First-principles data

crystal, space group, system, method, remark, mean outward shift of the defect site's first shell of neighbours [Å], largest shift of a host atom [Å]
FeCoGa2, "P4/mmm, tetragonal", "neutral Fe monovacancy (V(Fe)), 32 atoms per supercell", r²SCAN, doubtful, -0.118, 0.175
MgZn5S3Te3, "P3m1, trigonal", "neutral Zn monovacancy (V(Zn)) (site 1 of 5), 36 atoms per supercell", r²SCAN, -, 0.093, 0.230
TaSn3S2Se6, "P3m1, trigonal", "neutral S monovacancy (V(S)) (next to 3 Ta), 36 atoms per supercell", r²SCAN+D3(BJ), -, 0.429, 0.465
ordered WS0.5Se0.5Te, "P3m1, trigonal", "neutral W monovacancy (V(W)) (next to 3 S and 3 Te), 24 atoms per supercell", r²SCAN+rVV10, -, 0.003, 0.364
MoFeIr6, P4/mmm, "neutral Fe-on-Ir antisite (next to 2 Fe, 8 Ir and 2 Mo), 32-atom cell", r²SCAN, not the ground state, -0.011, 0.024
CaMg3Al8, P3m1, "neutral Al vacancy (site 3 of 4), 36-atom cell", r²SCAN, -, -0.021, 0.121
ordered Hf0.5Zr0.25Ti0.25O2, "P-42m, tetragonal", "neutral O monovacancy (V(O)) (3-fold site), 24 atoms per supercell", r²SCAN, -, -0.011, 0.128
CsCoC4O4, "I-4, tetragonal", "neutral Co monovacancy (V(Co)), 40 atoms per supercell", HSE06, -, 0.038, 0.712